First-principles data

* elementary step MoO2(NH)Br* → MoO2Br* + NH* on the Mo/N termination of β-Mo2N(001): harmonic transition-state theory on optB88-vdW//rev-vdW-DF2 (remark: the same calculation in rev-vdW-DF2 missed its lab check on barriers; the program warned about an electronic state) log10 of the forward rate constant in s⁻¹ (200 °C) 1.9, log10 of the forward rate constant in s⁻¹ (300 °C) 4.0, log10 of the forward rate constant in s⁻¹ (400 °C) 5.4
* the reaction SiCl* → Cl* + Si* on Rh(211) precovered with 23.4 Si per nm², 1.07 nm² cell: harmonic transition-state theory on optB88-vdW//rev-vdW-DF2 (remark: the same calculation in rev-vdW-DF2 missed its lab check on clean surfaces' barriers; the surface itself rearranges; the layer rearranges into a lower form than its reference; an adsorbed state may be short-lived; the layer has a lower arrangement that the search missed; the barrier may be far too high, as the path may not begin at the reactant's lowest pose; counts from the reactant's rearranged layer; the top may be too high, as its layer is in a higher form than the reactant's; only an estimate, as no saddle converged; may be too fast, as any rise to the separated fragments isn't counted) log10 of the forward rate constant in s⁻¹ (200 °C) 7.1, log10 of the forward rate constant in s⁻¹ (300 °C) 8.1, log10 of the forward rate constant in s⁻¹ (400 °C) 8.7
* the reaction C2H5* → CH3* + CH2* on Si-terminated C54-TiSi2(111): harmonic transition-state theory on RPBE//rev-vdW-DF2 log10 of the forward rate constant in s⁻¹ (200 °C) -7.2, log10 of the forward rate constant in s⁻¹ (300 °C) -3.6, log10 of the forward rate constant in s⁻¹ (400 °C) -1.0, log10 of the backward rate constant in s⁻¹ (300 °C, per site at unit coverages) 0.0
* decomposition of surface-bound H2O to surface-bound OH and hydrogen adatom on Ru(0001): harmonic transition-state theory on optB88-vdW//rev-vdW-DF2 (remark: the same calculation in rev-vdW-DF2 missed its lab check on barriers) log10 of the forward rate constant in s⁻¹ (200 °C) 5.3, log10 of the forward rate constant in s⁻¹ (300 °C) 6.5, log10 of the forward rate constant in s⁻¹ (400 °C) 7.3, log10 of the backward rate constant in s⁻¹ (300 °C, per site at unit coverages) 2.4, log10 of the reaction probability per collision from the gas (300 °C) -3.5
* the reaction OSiO* → SiO* + O* on Al/Ni-terminated NiAl(110): harmonic transition-state theory on RPBE//rev-vdW-DF2 log10 of the forward rate constant in s⁻¹ (200 °C) 1.7, log10 of the forward rate constant in s⁻¹ (300 °C) 3.7, log10 of the forward rate constant in s⁻¹ (400 °C) 5.1, log10 of the backward rate constant in s⁻¹ (300 °C, per site at unit coverages) 11.4
* conversion of TaNI4* + H* to TaNI3* + HI* on the N termination of ε-TaN(10-11): harmonic transition-state theory on rev-vdW-DF2 (remark: this method missed its lab check on barriers; only an estimate, as no saddle converged) log10 of the forward rate constant in s⁻¹ (200 °C, per site at unit coverages) -12.6, log10 of the forward rate constant in s⁻¹ (300 °C, per site at unit coverages) -8.0, log10 of the forward rate constant in s⁻¹ (400 °C, per site at unit coverages) -4.8, log10 of the backward rate constant in s⁻¹ (300 °C, per site at unit coverages) 1.8
* splitting of chemisorbed CH3CHCH into adsorbed CH3CCH and a hydrogen adatom on Si-terminated NbSi2(10-12): harmonic transition-state theory on r²SCAN+rVV10//rev-vdW-DF2 (remark: the same calculation in rev-vdW-DF2 missed its lab check on barriers) log10 of the forward rate constant in s⁻¹ (200 °C) 6.5, log10 of the forward rate constant in s⁻¹ (300 °C) 7.5, log10 of the forward rate constant in s⁻¹ (400 °C) 8.2, log10 of the backward rate constant in s⁻¹ (300 °C, per site at unit coverages) 4.8
* decomposition of surface-bound COOH to surface-bound COH and oxygen adatom on Mo(111): harmonic transition-state theory on rev-vdW-DF2 (remark: this method missed its lab check on barriers) log10 of the forward rate constant in s⁻¹ (200 °C) 3.9, log10 of the forward rate constant in s⁻¹ (300 °C) 5.5, log10 of the forward rate constant in s⁻¹ (400 °C) 6.6, log10 of the backward rate constant in s⁻¹ (300 °C, per site at unit coverages) -1.0